Simulation summary

1. Pt2CuS4 [P2/m], Cd substituting for Cu, 1 in 4: DFT-HSE06 ΔE_sub 0.27 eV
2. BeCd4Te5 [I-4, no. 82], substitutional arsenic on the tellurium site (As(Te)) (next to 4 Cd), substitution level 1/20: PET-OMat-S (machine-learned potential) ΔE_sub 0.95 eV
3. HfCl2Br2 [P2/c, no. 13]: BEEF-vdW calculated energy band gap 3.43 eV
4. PtPdNi3 [C2/m, no. 12], neutral nickel monovacancy (V(Ni)) (next to 7 Ni, 2 Pd and 3 Pt), vs. pure elements, 30 atoms/cell: r²SCAN+rVV10 (remark: doubtful: it includes the strain energy of another functional's geometry) defect formation energy 1.55 eV
5. Na3SmBr6 [R-3, no. 148]: LDA (VWN) density of states N(E) averaged over approximately EF ± 0.4 eV 0.867 states/eV per atom, spin polarization near the Fermi level 98.03 %, largest single-site spin moment (m_max) 5.253 μ_B
6. (1 1 0) Tl2Cu2SnSe4 surface [Fmm2, no. 42], film thickness 8.0 Å: DFT-HSE06 calculated energy band gap 1.64 eV
7. V3Ta2NbC6 [P4mm], neutral Ta vacancy (site 2 of 2), 48-atom cell, from the pure elements: PET-MAD-S 1.6 (machine-learned potential) defect formation energy 4.71 eV
8. MoReS3Te [Pm], sheet, 5 layers: DFT (LDA) (remark: doubtful) work function 4.09 eV
9. CoPd9Cu2 [P4/mmm], neutral Pd-on-Cu antisite, 48-atom cell, from the pure elements: PET-OMat-S (machine-learned potential) (remark: not the ground state) defect formation energy 0.25 eV
10. Ag4CuIn [P3m1, no. 156], neutral indium monovacancy (V(In)), periodic cell with 24 atoms: DFT-r2SCAN density of states N(E) averaged over approximately EF ± 0.4 eV 0.299 states/eV per atom
11. AlB2 [P-3m1, no. 164], substitutional rhenium on the aluminum site (Re(Al)), substitution level 1/18: DFT-PBEsol density of states N(E) averaged over approximately EF ± 0.4 eV 0.136 states/eV per atom
12. Ga3AlAs3Sb [R3m], P substituting for As (site 2 of 3), 1 in 12: DFT-r2SCAN calculated widest gap in the density of states around EF 0.287 eV, calculated occupied-unoccupied gap 0.287 eV